Computed values

[PBEsol ΔSCF on r2SCAN geometries] α-quartz SiO2, B-Zr pair (B_Si–Zr_Si), charge -1, atom: Zr with 4 O at 1.89 to 1.97 Å, part of the defect (remark: such values missed their lab check, which had only other elements): core-level Zr 3d binding-energy shift (relative to Zr on Si's site at charge 0) = -1.18 eV
[r2SCAN ΔSCF] HfZrO4 (space group Pc), Au on Hf's site, polar orthorhombic phase, Hf and Zr in alternate (001) planes, charge -3, atom: Zr with 7 O at 2.04 to 2.31 Å and 1 Au at 2.84 Å, 2.8 Å from the defect (remark: such values missed their lab check, which had only other elements): core-level Zr 3d binding-energy shift (relative to the perfect crystal) = -0.61 eV, initial-state part of the Zr 3d shift (relative to the perfect crystal) = -0.46 eV, final-state (screening) part of the Zr 3d shift (relative to the perfect crystal) = -0.15 eV
[PBEsol ΔSCF on HSE06 geometries] bilayer of a-Hf0.5Zr0.5O2 on top of a-SiO2, Zr atom (bonded to 6 O at 2.02 to 2.53 Å; 6.0 Å into the amorphous Hf0.5Zr0.5O2 from the interface) in a stack (remark: atoms' shifts narrowly missed their lab check; one small model of the interface): core-level Zr 3d binding-energy shift (relative to the mean line inside the amorphous Hf0.5Zr0.5O2) = 0.23 eV, initial-state part of the Zr 3d shift (relative to the mean line inside the amorphous Hf0.5Zr0.5O2) = 0.27 eV, final-state (screening) part of the Zr 3d shift (relative to the mean line inside the amorphous Hf0.5Zr0.5O2) = -0.04 eV
[r2SCAN ΔSCF on HSE06 geometries] bilayer of a-ZrO2 on top of a-Al2O3, Zr atom (bonded to 6 O at 2.00 to 2.73 Å; 2.0 Å from the defect's centre; 0.5 Å into the amorphous ZrO2 from the interface) at an O vacancy (charge 0; 0.6 Å into the amorphous ZrO2 from the interface) in a stack (remark: atoms' shifts narrowly missed their lab check; one small model of the interface): core-level Zr 3d binding-energy shift (relative to the same atom without the defect) = -0.93 eV